Within PBEsol+U, Hg2STe [P4/mmm] (at the lattice parameters of Eu2STe) is found to have a density of states within about 0.2 eV of the Fermi energy of 0.677 states/eV per atom and an average Fermi velocity of 4.899 10⁵ m/s.
Within SCAN, MnTe [P63/mmc] (pressure: 0.5 GPa) (remark: doubtful: so small a gap may close between the k-points) is found to have a calculated electronic band gap of 0.04 eV. Measurements on MnTe (B8, P63/mmc) at ambient pressure find an optical gap of 1.3 eV.
Within EAM (force field), FeCo2Ni4 [R-3m] is found to have a cell volume per atom of 11.1 Å³/atom.
AlAsNP [P3m1] was studied in r²SCAN+rVV10, where its calculated Eg^dir equals 1.017 eV.